1. AuAg3(11-20) (space group R-3m), 4.4 Å film: DFT (PBE) work function 4.52 eV
2. AlSb(100) (space group I-4m2), 5.5 Å film: r2SCAN meta-GGA work function 4.16 eV; vs measured: AlSb (zincblende, F-43m): work function 4.86 eV
3. Ta2PdS6 (space group C2/m), two-dimensional crystal, 2 layers: rev-vdW-DF2 work function 5.68 eV
4. VCoAg (space group Imm2), (100) surface, 6.0 Å film: DFT (PBE) (remark: doubtful) work function 4.22 eV
5. TiTaSi4(110) (space group F222), 8.2 Å film: DFT-LDA work function 4.46 eV
6. Nb2Cr2CN(010) (space group P21/m), 6.1 Å film: DFT (PBEsol) work function 3.86 eV
7. L12 PrPt3(111) (space group Pm-3m), 4.7 Å film: DFT (PBEsol) work function 3.83 eV
8. WSSe, Br-for-Se substitution (Br_Se) in a sheet, 1 in 12: rSCAN (remark: doubtful) work function 4.27 eV
9. L10 NiCu(110) (space group P4/mmm), 10.3 Å film: r2SCAN meta-GGA work function 4.88 eV
10. Cu3Al(100) (space group Pmmn), 8.5 Å film: PBEsol+D3(BJ) work function 4.86 eV
11. CaMn2Ge2(100) (space group I4/mmm), 3.9 Å film: DFT (PBEsol) work function 4.00 eV
12. B20 MnGe(001), 9.5 Å film: DFT (PBE) work function 4.36 eV